| formula | space group | system | method | remark | highest-frequency Γ mode without LO–TO splitting [cm-1] |
|---|---|---|---|---|---|
| Ag₂Hf | P4/nmm | at 5 GPa | PET-OMat-S (machine-learned potential) | without LO-TO splitting | 170 |
| AlZnMgSr | F4̄3m | at 1.5 GPa | PBEsol | without LO-TO splitting | 232 |